Simulation summary

TM predicts that the tetragonal ThP2S6 (101) surface [P42/m] (11.3 Å film) (remark: doubtful: it includes the strain energy of another functional's geometry) has a specific surface energy of 0.3 J/m2.
TM gives the β-zirconium monosilicide (100) surface (11.2 Å film) (remark: doubtful: it includes the strain energy of another functional's geometry) a specific surface energy of 2.7 J/m2.
LDA predicts that the hexagonal Zr3PtPd2Zn3 (10-10) surface [P-62m] (6.2 Å film) (remark: doubtful: it includes the strain energy of another functional's geometry) has a specific surface energy of 2.4 J/m2.
PET-OMat-S (machine-learned potential) predicts that the orthorhombic ZrSb (010) surface [Cmcm] (5.2 Å film) has a specific surface energy of 0.8 J/m2.
HSE06 gives the rhombohedral BaCu4As2 (10-10) surface [R-3m] (3.6 Å film) (remark: doubtful: it includes the strain energy of another functional's geometry) a specific surface energy of 0.9 J/m2.
EAM (force field) gives the tetragonal FePt4Pd (110) surface [P4/mmm] (5.8 Å film) a specific surface energy of 2.3 J/m2.
HSE06 predicts that the (11-20) surface of RbAlPH [P63mc] (9.9 Å film) has a specific surface energy of 0.5 J/m2.
PBEsol gives the monoclinic Zr3Ta2C5 (100) surface [C2/m] (18.7 Å film) a specific surface energy of 4.4 J/m2.
HISS predicts that the monoclinic TiVO4 (010) surface [P21/m] (5.5 Å film) (remark: doubtful: it includes the strain energy of another functional's geometry) has a specific surface energy of 0.4 J/m2.
SCAN+rVV10 gives the hexagonal TiTaAl (10-10) surface [P63/mmc] (11.8 Å film) (remark: doubtful: it includes the strain energy of another functional's geometry) a specific surface energy of 2.7 J/m2.
HISS predicts that the (11-20) surface of In2Al2BAs5 [R3m] (6.0 Å film) (remark: doubtful: it includes the strain energy of another functional's geometry) has a specific surface energy of 0.5 J/m2.
optB88-vdW gives the (010) surface of ZrTe2 [C2/m] (3.9 Å film) (remark: doubtful: it includes the strain energy of another functional's geometry) a specific surface energy of 0.5 J/m2.